1. Li3SrCuTe3(10-14) surface [R3m, rhombohedral]: r²SCAN+rVV10 surface energy 0.36 J/m²
2. BaIn2Ge6As2 [P63/mmc], (10-10) surface: r²SCAN surface energy 0.92 J/m²
3. TcMn4OsZn2C(001) surface [Pmmm, orthorhombic]: r²SCAN surface energy 1.57 J/m²
4. Ni3AlSi2(11-21) surface [P6/mmm, hexagonal], NM calculation: r²SCAN surface energy 1.92 J/m²